First-principles data

Within hybrid DFT (HSE06), Na4BaSr3As4 [No. 215] is found to have a theoretical band gap of 1.7 eV. Within WC, Ta2Pd [No. 129] is found to have a density of states within about 0.2 eV of the Fermi energy of 0.814 states/eV per atom.